Calculated properties

Formula	Symmetry	System	Functional	Remark	Result
Pd2Si	P-62m	interstitial Si, Si-Si dumbbell on the Si site, approximately along ⟨001⟩	RPBE + dilute-defect thermodynamics with r2SCAN vibrations	not checked against measurements; the vibrations may not be converged with the k-points; the crystal distorts easily, so it may depend on the cell; may be far off, as the crystal is nearly unstable; may depend on the cell's size	log10 of the equilibrium defect concentration per lattice site at 400 °C in the stoichiometric crystal -8.6; base-10 logarithm of the equilibrium number of defects per lattice site at 400 °C in off-stoichiometric material with 0.2 at.% excess palladium -13.8; base-10 logarithm of the equilibrium number of defects per lattice site at 400 °C in off-stoichiometric material with 0.2 at.% excess silicon -2.5
Al3Ta	I4/mmm	Al vacancy, site with mult. 2, site symm. 4/mmm, Al3Ti-type (D0_22) structure	PBEsol + dilute-defect thermodynamics with r2SCAN vibrations	the same calculation in r2SCAN missed its lab check on diffusion in compounds	log10 of the equilibrium defect concentration per lattice site at 400 °C in the stoichiometric crystal -12.1; base-10 logarithm of the equilibrium number of defects per lattice site at 400 °C in off-stoichiometric material with 0.2 at.% excess aluminum -14.3; base-10 logarithm of the equilibrium number of defects per lattice site at 400 °C in off-stoichiometric material with 0.2 at.% excess tantalum -10.4
HfAl	Cmcm	Hf vacancy	PBEsol + dilute-defect thermodynamics with r2SCAN vibrations	the same calculation in r2SCAN missed its lab check on diffusion in compounds	log10 of the equilibrium defect concentration per lattice site at 400 °C in the stoichiometric crystal -20.9; base-10 logarithm of the equilibrium number of defects per lattice site at 400 °C in off-stoichiometric material with 0.2 at.% excess aluminum -18.1; base-10 logarithm of the equilibrium number of defects per lattice site at 400 °C in off-stoichiometric material with 0.2 at.% excess hafnium -23.7
RhAl	Pm-3m	Rh vacancy	RPBE + dilute-defect thermodynamics with r2SCAN vibrations	the same calculation in r2SCAN missed its lab check on diffusion in compounds	log10 of the equilibrium defect concentration per lattice site at 400 °C in the stoichiometric crystal -7.1; base-10 logarithm of the equilibrium number of defects per lattice site at 400 °C in off-stoichiometric material with 0.2 at.% excess aluminum -2.4; base-10 logarithm of the equilibrium number of defects per lattice site at 400 °C in off-stoichiometric material with 0.2 at.% excess rhodium -11.8